Calculated properties

wurtzite gallium nitride, Mg–Mn complex (Mg_Ga–Mn_Ga), charge -1, spin 2, about Cs symmetry, nucleus: Ga with 4 N at 1.95 to 1.96 Å, 3.17 Å from the atom with the most spin, mean of 2 alike
functional: r²SCAN on HSE06 geometries
⁶⁹Ga quadrupolar coupling constant C_Q: 2.55 MHz
spin-up minus spin-down electron count in the atom's Voronoi cell: 0.004 electrons